Task: estimate the HSE06 (relaxed in HSE06) result for interstitial oxygen in low-density amorphous InGaZnO4 (4.75 g/cm³) (at a site where it rests at charge 0 as a peroxide ion, with O bonded to In at 2.17 Å, In at 2.25 Å, and O bonded to Zn at 2.09 Å, In at 2.16 Å) (remark: a learned potential made the glass; not checked against measurements, and a related check on crystals missed; the RPA puts such levels lower in energy; one site in one model; includes a lasting rearrangement of the glass).
Answer: (0/-2) CTL below the CBM 1.02 eV